Calculated properties

Compound; Case; Theory; Remark; Nuclear quadrupole coupling constant C_Q of ¹⁷O [MHz]; η (EFG)
amorphous InGaZnO4; "O atom (neighbours Ga at 1.92 Å (which has 5 O), Zn at 1.92 Å (3 O), Zn at 1.97 Å (4 O); 3.32 Å from the defect) at an O vacancy (charge 0; the missing O was bonded to 1 In, 1 Ga and 2 Zn; nearest metals Ga at 1.8 Å, In at 2.3 Å, Zn at 2.5 Å, Zn at 2.5 Å and Zn at 3.2 Å)"; HSE06 on r2SCAN geometries; "such values missed their lab check; a learned potential made the glass"; 2.94; 0.80